Simulation summary

When Ta2MoNi intermetallic in #123 is calculated with r²SCAN, the atomic volume is 15.5 A^3/atom.
We ran rigid-ion Morse (force field) on magnesium zinc oxide (MgZn2O3) in #139 (at 4.5 GPa) and found that its atomic volume is 9.0 A^3/atom.
When In5P4Sb in Imm2 (-2.4% biaxial strain in the (100) plane) is calculated with HISS+SOC, the atomic volume is 25.9 A^3/atom.
We ran r2SCAN+rVV10 on CaYIr2 intermetallic in #123 and found that its atomic volume is 19.5 A^3/atom.
When ordered Ge0.2Si0.8 in #74 is calculated with GGA-PBEsol, the atomic volume is 20.5 A^3/atom.
When indium aluminum sulfide (InAl2S3) in #12 is calculated with r2SCAN+rVV10, the atomic volume is 23.6 A^3/atom.
When NiCu3Ag2 intermetallic in #164 (+2% uniaxial strain along [0001]) is calculated with r2SCAN+SOC, the atomic volume is 13.5 A^3/atom.
We ran LDA on CdTiSeO6 in P312 and found that its atomic volume is 11.3 A^3/atom.
When NaIrF6 in R-3m is calculated with r²SCAN, the atomic volume is 13.4 A^3/atom.
We ran SCAN+rVV10 on BaPt4In in F-43m and found that its atomic volume is 19.0 A^3/atom.
We ran LDA on Zr4AgZn intermetallic in #123 and found that its atomic volume is 19.5 A^3/atom.
We ran r²SCAN on Ba2HFI2 in #115 and found that its atomic volume is 29.2 A^3/atom.